Calculated properties

We ran DFT-PBE on Ti8NiCu3 (space group P4/mmm) and found that its net magnetization is 0.00 μB/atom.

We ran DFT-PBEsol on hexagonal V3ScAs5 (space group P-62m) (pressure: 2 GPa) and found that its net magnetization is 0.27 μB/atom.

When orthorhombic Mn3HfSr4O12 (space group Cmmm) is calculated with DFT-r2SCAN, the net magnetization is 0.16 μB/atom.

We ran PBE+U on tetragonal CrTiCa2O6 (space group I4/mmm) and found that its net magnetization is 0.00 μB/atom.

We ran PBE+U on orthorhombic MnZnKF6 (space group Imma) and found that its net magnetization is 0.00 μB/atom.

We ran DFT-PBEsol on trigonal Mn2CaAs2 (space group P-3m1) ((0001) in-plane biaxial strain of +2%) and found that its net magnetization is 0.00 μB/atom.

We ran DFT-PBE on siderite (FeCO3) (space group R-3c) (+1.6% biaxial strain in the (0001) plane) and found that its net magnetization is 0.80 μB/atom.

When tetragonal CrMnBa2O6 (space group P4/mmm) is calculated with DFT-PBEsol (remark: not the ground state), the net magnetization is 0.50 μB/atom.

When TiAuCu2 (space group P4/mmm) (-3% biaxial strain in the (001) plane) is calculated with DFT-PBE, the net magnetization is 0.15 μB/atom.

When hexagonal iron monoantimonide (space group P63/mmc) (↑↓↑↓ spin stacking of (10-10) planes) is calculated with DFT-PBE, the net magnetization is 0.00 μB/atom.

We ran DFT-PBE on tetragonal Ni4V4B2Si5 (space group I4/mmm) and found that its net magnetization is 0.00 μB/atom.

Experiment gives CoFe (Pm-3m) a saturation moment per atom of 2.4 μB (nearly complete atomic order). We ran DFT-PBE on B2 CoFe (space group Pm-3m) and found that its net magnetization is 2.30 μB/atom.

When tetragonal Ga16Mn3Y4 (space group P4/mmm) is calculated with DFT-PBE, the net magnetization is 0.25 μB/atom.

When orthorhombic V2Mn4O13 (space group Fmmm) is calculated with DFT-r2SCAN, the net magnetization is 0.63 μB/atom.

When tetragonal Ni2CoMo2 (space group I4mm) is calculated with AM05, the net magnetization is 0.33 μB/atom.

We ran DFT-r2SCAN on monoclinic SnNiCsO4 (space group P21) and found that its net magnetization is 0.00 μB/atom.

When Lu2VCrO6 (space group P4/mmm) (on the lattice of Pr2VCrO6) is calculated with DFT-PBE, the net magnetization is 0.49 μB/atom.

We ran HSE03 on a sheet of Cr2F3Cl3 (+2.4% uniaxial strain in its plane, at right angles to a shortest lattice vector) and found that its net magnetization is 0.75 μB/atom.

When a two-dimensional (2D) nanosheet of manganese thiogallate is calculated with PW91, the net magnetization is 0.63 μB/atom.

When RuCoNi (space group P3m1) (+2% biaxial strain in the (0001) plane) is calculated with DFT-PBEsol (remark: doubtful), the net magnetization is 0.57 μB/atom.

We ran LAK on orthorhombic Ni4PtCoFe2 (space group Pmmm) (shear strain of +0.75% between the [100] and [010] directions) and found that its net magnetization is 1.42 μB/atom.

We ran DFT (LDA) on hexagonal TiWS2Te2 (space group P-6m2) (pressure: 6 GPa) and found that its net magnetization is 0.00 μB/atom.

We ran LDA (VWN) on a two-dimensional (2D) nanosheet of TaZrMoTe6 and found that its net magnetization is 0.00 μB/atom.

We ran DFT-r2SCAN on tetragonal Al2PtCo (space group P4/mmm) and found that its net magnetization is 0.23 μB/atom.

When HfMo2VO8 (space group P-4m2) is calculated with DFT-r2SCAN, the net magnetization is 0.15 μB/atom.

We ran AM05 on tetragonal Ni5PtCo2 (space group P4/mmm) and found that its net magnetization is 0.90 μB/atom.

When Ag2CoInF7 (space group Imma) is calculated with PBE+U, the net magnetization is 0.27 μB/atom.

We ran DFT-PBEsol on cubic Co2Ta (space group Fd-3m) (in the TaRu2 lattice) and found that its net magnetization is 0.71 μB/atom.

We ran DFT-PBE on tetragonal TiPrO2S (space group P4/mmm) (remark: not the ground state) and found that its net magnetization is 0.50 μB/atom.

When monoclinic FeInRb2O4 (space group P21/m) is calculated with DFT-r2SCAN, the net magnetization is 0.00 μB/atom.

When Sr2ZrRuO6 (space group P4/mmm) (at 2 GPa) is calculated with RPBE (remark: doubtful), the net magnetization is 0.20 μB/atom.

When monoclinic V3NbO8 (space group Cm) (↑↓↑↓ spin stacking of (010) planes) is calculated with DFT-PBEsol, the net magnetization is 0.00 μB/atom.